Simulation summary

crystal  case  functional  remark  result
gas-phase reaction Pb(NEtMe)4 → PbH(NEtMe)3 + MeN=CHMe  -  r2SCAN-D4//PBE0-D3(BJ)  not checked against measurements  enthalpy change of the reaction at 298 K 57.7 kJ/mol
gas-phase reaction SiCl3OCH(CH2N(CH3)2)(CH3) → SiCl3OCH(CH2NCH3)(CH3) + CH3  -  ωB97M-V//PBE0-D3(BJ)  not checked against measurements  molar reaction enthalpy at 298 K 322.6 kJ/mol
the gas-phase ligand exchange GeCl4 + AlH3 → GeHCl3 + AlH2Cl  -  PW6B95-D3(BJ)//ωB97X-D3(BJ)  not checked against measurements  ΔH of reaction at 298 K -104.6 kJ/mol
gas-phase reaction CH3C(O)NCH2 → CH2NCO + CH3  -  r2SCAN-D4//PBE0-D3(BJ)  -  molar reaction enthalpy at 298 K 242.2 kJ/mol
gas-phase reaction Zn(C2H5)I → ZnI + C2H5  -  ωB97M(2)//PBE0-D3(BJ)  not checked against measurements  molar reaction enthalpy at 298 K 282.8 kJ/mol
the gas-phase reaction AlH3(NEtMe2) + HF → AlH2F(NEtMe2) + H2  -  CCSD(T)//PBE0-D3(BJ)  -  enthalpy change of the reaction at 298 K -185.8 kJ/mol
gas-phase reaction BMe2(OtBu) → BMe2(OH) + Me2C=CH2  -  r2SCAN-D4//PBE0-D3(BJ)  not checked against measurements  enthalpy change of the reaction at 298 K 50.9 kJ/mol
gas-phase reaction Ta(N(CH3)2)5 → Ta(N(CH3)2)4 + N(CH3)2  -  ωB97M-V//PBE0-D3(BJ)  not checked against measurements  molar reaction enthalpy at 298 K 277.0 kJ/mol
gas-phase reaction Hf(CH3O)3Cp + SiH(OSiH3)3 → Hf(Si(OSiH3)3)(CH3O)2Cp + CH3OH  second reactant: a molecular model of a hydride; surface modeled: silica  PBE0-D3(BJ)//ωB97X-D3(BJ)  not checked against measurements  ΔH of reaction at 298 K 131.8 kJ/mol
the gas-phase abstraction Ni(EtCp)2 + H → Ni(cyclo[C(CH2CH2)CHCHCHCH])(EtCp) + H2  -  r2SCAN-D4//ωB97X-D3(BJ)  the same calculation in ωB97M-V missed its lab check on transition metals' reaction enthalpies  ΔH of reaction at 298 K -59.5 kJ/mol
gas-phase reaction Si(CH3)3(N(CH3)2) → SiH(CH3)3 + CH3NCH2  -  RPBE//PBE0-D3(BJ)  not checked against measurements  molar reaction enthalpy at 298 K 96.0 kJ/mol
gas-phase reaction SnH3Me → SnH2 + CH4  -  r2SCAN-D4//PBE0-D3(BJ)  not checked against measurements  enthalpy change of the reaction at 298 K 60.2 kJ/mol
gas-phase reaction BiCl3 + H2O → BiCl2(OH) + HCl  -  ωB97M-V//PBE0-D3(BJ)  not checked against measurements  enthalpy change of the reaction at 298 K 55.0 kJ/mol; reaction free energy at 298 K and 1 bar 53 kJ/mol; reaction free energy at 500 K and 1 bar 51 kJ/mol; reaction free energy at 700 K and 1 bar 48 kJ/mol
gas-phase reaction HN(CH3)2 → CH3NH + CH3  -  CCSD(T)//PBE0-D3(BJ)  -  molar reaction enthalpy at 298 K 336.2 kJ/mol
abstraction ZnCl2(g) + H(g) → ZnCl(g) + HCl(g)  -  PW6B95-D3(BJ)//ωB97X-D3(BJ)  -  ΔH of reaction at 298 K -7.7 kJ/mol
gas-phase reaction AlI3 → AlI2 + I  -  rev-vdW-DF2//PBE0-D3(BJ)  not checked against measurements  molar reaction enthalpy at 298 K 299.4 kJ/mol
gas-phase reaction Sn(OMe)4 + NH3 → Sn(NH2)(OMe)3 + MeOH  -  r2SCAN-D4//PBE0-D3(BJ)  not checked against measurements  enthalpy change of the reaction at 298 K 18.5 kJ/mol
homogeneous gas-phase protolytic reaction between SiHCl3 and CH3CH(CH3)OH producing SiHCl2OCH(CH3)2 and HCl  -  ωB97M-V//ωB97X-D3(BJ)  -  ΔH of reaction at 298 K -30.2 kJ/mol; reaction Gibbs energy ΔrG at 100 °C and 1 bar -20.8 kJ/mol; reaction Gibbs energy ΔrG at 200 °C and 1 bar -17.5 kJ/mol; reaction Gibbs energy ΔrG at 300 °C and 1 bar -14.2 kJ/mol; reaction Gibbs energy ΔrG at 400 °C and 1 bar -10.8 kJ/mol
gas-phase reaction CHCCHCCF2 → CHCCHCCF + F  -  ωB97M-V//PBE0-D3(BJ)  not checked against measurements  molar reaction enthalpy at 298 K 457.3 kJ/mol
gas-phase reaction Rh(EtCp)(CO)2 + NH3 → Rh(NH2)(CO)2 + EtCpH  -  CCSD(T)//PBE0-D3(BJ)  not checked against measurements  enthalpy change of the reaction at 298 K 193.2 kJ/mol
NiCl2 + Si2H6 → Ni(SiH3)2Cl2 (gas phase, oxidative addition)  -  ωB97M-V//ωB97X-D3(BJ)  this method missed its lab check on transition metals' reaction enthalpies  ΔH of reaction at 298 K -19.7 kJ/mol; reaction Gibbs energy ΔrG at 100 °C and 1 bar 35.5 kJ/mol; reaction Gibbs energy ΔrG at 200 °C and 1 bar 50.4 kJ/mol; reaction Gibbs energy ΔrG at 300 °C and 1 bar 65.1 kJ/mol; reaction Gibbs energy ΔrG at 400 °C and 1 bar 79.6 kJ/mol
gas-phase reaction Cu(dmap)2 → Cu(CH3N(CH2)CH2CH(CH3)O) + Hdmap  Hdmap: 1-dimethylamino-2-propanol, dmap: 1-dimethylamino-2-propoxide  rev-vdW-DF2//PBE0-D3(BJ)  not checked against measurements  molar reaction enthalpy at 298 K 177.8 kJ/mol
gas-phase reaction B(OiPr)3 → B(OH)(OiPr)2 + propene  -  CCSD(T)//PBE0-D3(BJ)  not checked against measurements  enthalpy change of the reaction at 298 K 61.3 kJ/mol
the gas-phase reaction Ru(EtCp)(dmpd) + Si(OH)4 → Ru(OSi(OH)3)(dmpd) + EtCpH  second reactant: a molecular model of a silanol, in a model with no Si-H; surface modeled: silica; EtCpH: 1-ethylcyclopentadiene, dmpd: 2,4-dimethylpentadienyl  r2SCAN-D4//ωB97X-D3(BJ)  not checked against measurements; the new group bends back onto the metal, which a surface may not allow  ΔH of reaction at 298 K 173.5 kJ/mol
gas-phase abstraction MoO2(acac)2 + H → MoO2(CH3C(O)CHC(CH2)O)(acac) + H2  acac: acetylacetonate  PBE0-D3(BJ)//ωB97X-D3(BJ)  the same calculation in ωB97M-V missed its lab check on transition metals' reaction enthalpies  ΔH of reaction at 298 K -41.6 kJ/mol
Pt(CH2CHCH2)2 + SiH2Cl2 → Pt(CH2CHCH2)Cl + SiH2ClCH2CHCH2 (gas-phase ligand exchange)  -  ωB97M-V//ωB97X-D3(BJ)  not checked against measurements  ΔH of reaction at 298 K 67.5 kJ/mol; reaction Gibbs energy ΔrG at 100 °C and 1 bar 52.6 kJ/mol; reaction Gibbs energy ΔrG at 200 °C and 1 bar 49.7 kJ/mol; reaction Gibbs energy ΔrG at 300 °C and 1 bar 47.0 kJ/mol; reaction Gibbs energy ΔrG at 400 °C and 1 bar 44.6 kJ/mol
gas-phase reaction SiH2Cl2 + HF → SiHFCl2 + H2  -  CCSD(T)//PBE0-D3(BJ)  -  enthalpy change of the reaction at 298 K -131.6 kJ/mol
gas-phase reaction BH3 + HF → BH2F + H2  -  CCSD(T)//PBE0-D3(BJ)  -  enthalpy change of the reaction at 298 K -134.2 kJ/mol
gas-phase protolysis MoO2Cl2 + (CH3)3CNH2 → MoO2((CH3)3CNH)Cl + HCl  -  CCSD(T)//ωB97X-D3(BJ)  the same calculation in ωB97M-V missed its lab check on transition metals' reaction enthalpies  ΔH of reaction at 298 K 11.2 kJ/mol
SiH2I2 + AlCl3 → SiHClI2 + AlHCl2 (gas-phase ligand exchange)  -  CCSD(T)//ωB97X-D3(BJ)  not checked against measurements  ΔH of reaction at 298 K 60.1 kJ/mol
gas-phase reaction La(NEt2)3 + NH3 → La(NH2)(NEt2)2 + HNEt2  -  ωB97M-V//PBE0-D3(BJ)  not checked against measurements  enthalpy change of the reaction at 298 K 4.0 kJ/mol; reaction free energy at 298 K and 1 bar -10 kJ/mol; reaction free energy at 500 K and 1 bar -21 kJ/mol; reaction free energy at 700 K and 1 bar -33 kJ/mol
the gas-phase reaction BEt3 → BHEt2 + C2H4  -  ωB97M(2)//PBE0-D3(BJ)  not checked against measurements  enthalpy change of the reaction at 298 K 138.8 kJ/mol